Simulation summary

NaTaXe2Cl6 (Fm-3m) by DD-r²SCANH with spin-orbit coupling -> Eg^dir − Eg (DD-r2SCANH) 0.11 eV
ScSnH (P-6m2) by phonons alone in r²SCAN, at 300 K -> mean free path of conduction electrons at 300 K with the r2SCAN meta-GGA 6.7 nm
BSBr (Cc) by DFT-HSE06 -> theoretical VBM–CBM gap 3.43 eV
PbGe5Te6 (P3m1) by r²SCAN+rVV10, an upper bound -> stabilisation energy of the polar phase relative to the non-polar reference 16.3 meV atom⁻¹